Crystal & Space group & Case & Method & Remark & Result \\
\hline
VRh$_{3}$ & #221 & bismuth incorporated on the rhodium sublattice, substitution level 1/24 & HSE06 hybrid DFT & - & substitution energy E$_{sub}$ 1.40 eV \\
In$_{7}$As$_{2}$Sb$_{5}$ & #1 & neutral antimony self-interstitial, 42 atoms per supercell & HSE12s & doubtful & net spin magnetization integrated over the cell 1 μB \\